First-principles data

With DFT (r2SCAN), we obtain for MnNiSi₂ (space group P2₁/m) a bulk modulus of 148 GPa.
Calculations on Gd₃CuO₆ (space group Cmmm) with r2SCAN+U yield a density of 7.35 g/cm³ and an energy above competing phases of 70 meV/atom.